Calculated properties

ωB97M-V/SMD//B3LYP-D4 run on third intermediate in the cleavage of the Si-N linkage of the SiF3-NHSi(CH3)3 SiCN cluster by F⁻ in aqueous solution, 3 further explicit waters, etchant at 1 mol/L, associative path; at this point: adduct finished: Wiberg index of the scissile Si–N bond to the leaving group = 0.42, partial charge on the central Si from IAO population analysis = 1.95 e, IAO atomic charge on the departing N atom = -0.92 e, Si-O Wiberg bond order (new bond) = 0.56
HSE06 on r2SCAN geometries run on a-InGaZnO (In:Ga:Zn = 4:1:1), O atom (bonded to 3 In; 2.83 Å from the defect) at an O vacancy (charge 0; the missing O was bonded to 2 In and 1 Ga; nearest metals In at 1.3 Å, In at 1.9 Å, Ga at 2.6 Å, Zn at 3.1 Å and In at 3.9 Å) (remark: such values missed their lab check; a learned potential made the glass) finished: nuclear quadrupole coupling constant C_Q of ¹⁷O = 5.14 MHz
r2SCAN run on Ge on Ga's site with added H near the interface of Si3N4 on the polar faces of GaN, depth 3.2 Å in the GaN, Ga-polar (0001) face against Si3N4, interface 1 (remark: one site in one model; the passivant doesn't stay bonded at the defect; not checked against measurements) finished: E_B for H relative to H_i 4.9 Å into GaN (E_F at GaN VBM, E_B > 0 bound) = -0.50 eV, H binding energy, interstitial reference 4.9 Å into the GaN (positive = bound), E_F at the GaN midgap = -0.50 eV
r2SCAN run on polar Pca2₁ Hf0.5Zr0.5O2 with anion-site C at 1.56% and charge-compensating O vacancies at 1.56% of the O sites, unstressed, one Hf16Zr16CO62 SQS, +P to −P along the lowest unconstrained path located, 32 f.u. switched (remark: not checked against measurements) finished: energy barrier for polarization reversal = 30.9 meV per formula unit